First-principles data

Task: estimate the r2SCAN meta-GGA result for the Si–vacancy complex (SiHf–VHf) in polar orthorhombic HfO2 in Pca21, orthorhombic (remark: the host may rearrange around Si_Hf–v_Hf(0); v_Hf(0) can rearrange into a lower defect; the host may rearrange around v_Hf(0); v_Hf can rearrange into a lower defect).
Answer: E_b (Si_Hf⁰ + Va_Hf⁰ → (Si_Hf–Va_Hf)⁰, isolated defects minus complex) 1.27 eV

Q: What does HSE06 hybrid DFT give for the Mg–N complex (MgZr–NO) in monoclinic ZrO2 in P21/c, monoclinic?
A: The E_b (Mg_Zr²⁻ + N_O⁴⁺ → (Mg_Zr–N_O)²⁺, isolated defects minus complex) is 3.08 eV, the E_b (Mg_Zr²⁻ + N_O²⁺ → (Mg_Zr–N_O)⁰, isolated defects minus complex) is 1.52 eV and the E_b (Mg_Zr²⁻ + N_O⁻ → (Mg_Zr–N_O)³⁻, isolated defects minus complex) is -0.61 eV.